{"compound": "Nb₂PtSi₂", "space_group": "C2/m", "method": "r²SCAN+rVV10", "remark": "doubtful: the average over energy may be far from the value at the Fermi level itself, and can even change the other way", "N(E) within ~0.4 eV of EF [states/eV per atom]": 0.364}
{"compound": "AlAsGa₅N₅", "space_group": "Cm", "system": "carbon dopant on a nitrogen site (site 3 of 5), 1/15 substitution", "method": "HSEsol", "N(E) within ~0.4 eV of EF [states/eV per atom]": 0.019}
{"compound": "AgMg₄SrZn₂", "space_group": "R3̄m", "system": "indium dopant on a silver site, 1/4 substitution", "method": "GGA-PBEsol", "N(E) within ~0.4 eV of EF [states/eV per atom]": 0.435}
{"compound": "L21 GaNi₂Sc", "system": "titanium dopant on a scandium site, 1/8 substitution", "method": "GGA-PBEsol", "N(E) within ~0.4 eV of EF [states/eV per atom]": 0.654}
{"compound": "CoMoTi₂", "space_group": "Fm3̄m", "system": "hafnium dopant on a titanium site, 1/16 substitution", "method": "r²SCAN", "N(E) within ~0.4 eV of EF [states/eV per atom]": 0.887}
{"compound": "GeV₆W", "space_group": "Pm3̄", "system": "molybdenum dopant on a tungsten site, 1/4 substitution", "method": "r²SCAN+rVV10", "N(E) within ~0.4 eV of EF [states/eV per atom]": 0.851}
{"compound": "antiperovskite AlLa₃N", "method": "MS-PBEl", "N(E) within ~0.4 eV of EF [states/eV per atom]": 0.534}
{"compound": "B27-BTi", "system": "gallium dopant on a boron site, x_Ga = 12.5%", "method": "GGA-PBEsol", "N(E) within ~0.4 eV of EF [states/eV per atom]": 0.526}
{"compound": "PdAgF4", "space_group": "C2/c", "method": "DFT-LDA", "N(E) within ~0.4 eV of EF [states/eV per atom]": 0.518}
{"compound": "Te₃V₂", "system": "bismuth dopant on a tellurium site (site 1 of 3) in a sheet, x_Bi = 5.56%", "method": "HSE", "N(E) within ~0.4 eV of EF [states/eV per atom]": 0.266}
{"compound": "AlCa₅Ga₂", "space_group": "Fmmm", "method": "HSE", "N(E) within ~0.4 eV of EF [states/eV per atom]": 0.552}
{"compound": "CGaTi₂", "space_group": "R3m", "system": "aluminum dopant on a gallium site, x_Al = 25%", "method": "HSE", "N(E) within ~0.4 eV of EF [states/eV per atom]": 0.261}